DFT results

Within r2SCAN+rVV10, CoAgBa2S4 [P21/m] is found to have a largest local moment of 2.13 Bohr magnetons, a saturation magnetisation μ_0M_s of 0.00 T, a magnitude of the spin polarisation P at the Fermi energy of 0.0 % and an energetic preference for ferromagnetism over the lowest-lying alternative ordering of -22 meV per magnetic atom.